First-principles data

Within r²SCAN, harmonic, Pt$_{7}$OsRu$_{8}$VSc$_{15}$ [Cm, no. 8] (element: V) is found to have an RMS displacement of V along one axis at 298 K (r2SCAN) of 0.075 Å.